Computed values

Compound & Symmetry & System & Theory & Remark & Electron band mass [m_e] & observed \\
\hline
cubic BaTiO3 & Pm-3m & -1.2% uniaxial strain along [110] & DFT (r2SCAN) & doubtful: the result may have an error that comes from the set-up or the analysis & 0.64 & unstrained BaTiO3 (phase not stated): electron mass 10 m_e (smallest effective mass, slightly oxygen-deficient) \\
GaIn2Sc2N5 & No. 8 & - & DFT-PBEsol & - & 0.20 & - \\